hybrid DFT (HSE06) predicts that tungsten substituting for indium together with added hydrogen near the amorphous HfO2/amorphous In3GaZn2O8 interface (at a depth of 3.0 Å in amorphous In3GaZn2O8 from interface 1) (remark: one site in one model; shallow levels aren't counted; the passivant doesn't stay bonded at the defect) has an equilibrium charge state over the entire bandgap of amorphous In3GaZn2O8 of 4 e.